Simulation summary

1. vacant As site near the boundary between Al2O3 and In0.5Ga0.5As(110), 0.6 Å into the In0.5Ga0.5As from interface 1, the upper (110) face of In0.5Ga0.5As against Al2O3, at a site bonded to 1 Al + 2 Ga + 1 In: TASK (remark: one site in one model; one charge is only metastable; the same calculation in HSE06 missed its lab check) energy of the +3/+2 transition level relative to the valence-band edge of In0.5Ga0.5As -0.40 eV, energy of the +3/+1 transition level relative to the valence-band edge of In0.5Ga0.5As -0.54 eV, energy of the +2/+1 transition level relative to the valence-band edge of In0.5Ga0.5As -0.67 eV
2. As vacancy near the interface of pseudomorphic In0.5Al0.5As on In0.5Ga0.5As(001), In0.5Al0.5As side of interface 2, d = 8.1 Å, NN = 2 Al + 2 In: TASK (remark: one site in one model; one charge is only metastable; includes a wider rearrangement of the stack; the same calculation in HSE06 missed its lab check) energy of the -1/-2 transition level relative to the valence-band edge of In0.5Ga0.5As 1.39 eV
3. In vacancy near the interface of pseudomorphic In0.5Ga0.5As on InP(001), 6.7 Å from interface 1 on the InP side, site with 4 P neighbors: HSE06 hybrid DFT (remark: one site in one model; a metastable level; this method missed its lab check) energy of the -2/-3 transition level relative to the valence-band edge of In0.5Ga0.5As 0.48 eV, thermodynamic transition level (-2/-3), energy below the conduction band edge of In0.5Ga0.5As 0.04 eV, energy of the -2/-3 transition level relative to the valence-band edge of InP 0.94 eV, thermodynamic transition level (-2/-3), energy below the conduction band edge of InP 0.38 eV